B1 UAs, Zn on the As site, 1/16 substitution
functional: DFT-LDA
density of states N(E) averaged over approximately EF ± 0.4 eV: 3.103 states/eV per atom
spin polarization ratio near the Fermi energy: 67.47 %
largest local magnetic moment (spin contribution): 1.806 μB

Zr3Ti4N7 (space group R-3m), C substituting for N (site 4 of 4), 14.3% C
functional: WC
density of states N(E) averaged over approximately EF ± 0.4 eV: 0.368 states/eV per atom

ZrNb5Ir2 (space group P-4m2)
functional: HSE
density of states N(E) averaged over approximately EF ± 0.4 eV: 0.408 states/eV per atom

Ba8Bi5Te (space group I-4), neutral antisite Te on the Bi sublattice (site 2 of 2), 28-atom host supercell
functional: SG4
remark: doubtful: the average over energy may be far from the value at the Fermi level itself, and can even change the other way
density of states N(E) averaged over approximately EF ± 0.4 eV: 0.572 states/eV per atom